Simulation summary

3C-silicon carbide (F-43m), carbon-site chlorine, charge state +2, 1 unpaired electron, free-carrier scattering neglected, defect concentration 1 × 10²⁰ cm⁻³ | r²SCAN + T-matrix and Boltzmann transport (remark: this method missed its lab check on dopants that give free carriers; the defect's scattering is probably a little low; leaves out scattering by the defect's spin or reorientation) | defect contribution to the mean phonon scattering rate at 2 THz 0.23 ns⁻¹ | defect contribution to the mean phonon scattering rate at 3 THz 1.6 ns⁻¹ | defect contribution to the mean phonon scattering rate at 4 THz 8.8 ns⁻¹ | defect contribution to the mean phonon scattering rate at 6 THz 320 ns⁻¹ | defect contribution to the mean phonon scattering rate at 8 THz 140 ns⁻¹ | defect contribution to the mean phonon scattering rate at 12 THz 97 ns⁻¹
gas-phase dissociative ionization e⁻ + YCl2(NEt2) → YCl(NEt2) + Cl⁺ + 2 e⁻ | PBE0-D3(BJ)//ωB97X-D3(BJ) (remark: not checked against measurements) | thermodynamic threshold energy at 0 K 18.27 eV
wurtzite beryllia, platinum interstitial, Δμ$_i$ = 0 for all elements, relative to the elemental phases | HSE06 hybrid DFT (remark: a lower state may be missing; a hybrid suits this metal reservoir poorly; not checked against measurements) | midgap formation energy 11.42 eV | equilibrium charge state for a mid-gap Fermi level 0.00 e | charge-state +4 formation energy (E$_F$ at the VB maximum) 1.12 eV | charge-state +3 formation energy (E$_F$ at the VB maximum) 3.03 eV | charge-state +2 formation energy (E$_F$ at the VB maximum) 5.26 eV | charge-state +1 formation energy (E$_F$ at the VB maximum) 7.93 eV
gallium(III) arsenide (F-43m), Ga vacancy at the Ga core of the sessile vacancy-type Frank partial, partial with b = 1/3⟨111⟩ bounding a (111) stacking fault, ξ ∥ ⟨110⟩, lowest-energy core of those found, 1 defect per 16.0 Å of line length | r2SCAN meta-GGA | distance of the lowest-energy site from the dislocation core centre, charge state -1 0.8 Å | excess Voronoi volume, in the undecorated dislocation core, of the lowest-energy site for defect charge -1 9.4 %
amorphous GaZnO_x (Ga/Zn = 2/1), O atom (bonded to 1 Ga and 2 Zn at 1.83 to 1.95 Å), quenched structure 6, no defects | r²SCAN with semicore states (remark: such values missed their lab check; a learned potential made the glass) | oxygen-17 quadrupolar coupling C_Q 4.06 MHz
a single Cu adatom on bare C54-TiSi2(001) | r²SCAN+rVV10 (remark: a lower site may have been missed; the adatom is metastable, as it's lower once it enters or rearranges the surface; the thin slab distorts; the surface is metastable, as it has a lower form) | minimum adatom–Si distance in the ground-state adsorption geometry 2.29 Å | adatom height at the lowest-energy site, relative to the outermost atom of the clean surface 0.43 Å | Bader charge at the preferred adsorption site -0.27 e | absolute Hirshfeld spin moment of the adatom at its most stable site 0.00 μB
amorphous GaZnO_x (Ga/Zn = 1/2), 13 O atoms (those within 4 Å of the defect) at an O vacancy (charge 0; the missing O was bonded to 1 Ga and 3 Zn; nearest metals Ga at 1.4 Å, Zn at 2.0 Å, Zn at 2.4 Å, Zn at 2.5 Å and Ga at 3.4 Å) | r2SCAN meta-GGA (remark: not checked against measurements; a learned potential made the glass; includes a lasting rearrangement of the glass) | mean initial-state O 1s core-level shift (CLS) in binding energy vs. the same atoms without the defect -0.39 eV
bare Pd(111), etch step HCl(g) → Cl (on 3 Pd) + H (on 3 Pd) (HCl breaking its H-Cl bond), 1.05 nm² cell | r²SCAN+rVV10 (remark: not checked against measurements; r2SCAN+rVV10's magnetism here may be an artefact) | adsorption energy of the unreacted molecule (negative = exothermic) -0.51 eV | ΔE$_{rxn}$ (separated reactants → product) -1.62 eV